Task: estimate the r2SCAN result for Hf4 O16 Sn3 Ti1 (space group #1).
Answer: bulk modulus B 188 GPa

Q: What does r2SCAN give for Ba2 Hf5 O18 Ra4 Ti1 (space group #12)?
A: The bulk modulus B is 169 GPa.

Q: What does r2SCAN give for Hf2 Te1 (space group #62)?
A: The bulk modulus B is 117 GPa.

Task: estimate the r2SCAN+rVV10 result for K1 Na1 O6 Os1 Ru1 (space group #148).
Answer: bulk modulus B 113 GPa